Computed values

HSE06 run on cubic intermetallic NbMo [Fd-3m], (311) face, 7.7 Å film (remark: doubtful: it includes the strain energy of another functional's geometry) finished: surface energy σ = 3.18 J m⁻²